{"compound": "Lu2ZrO5", "space_group": "Cmcm", "method": "DD-r2SCANH with spin-orbit coupling", "energy by which the lowest direct gap exceeds the band gap with the DD-r2SCANH functional [eV]": 0.16}
{"compound": "FeCo3Al2", "space_group": "P4/mmm", "method": "r2SCAN meta-GGA", "formation enthalpy [eV/atom]": -0.42}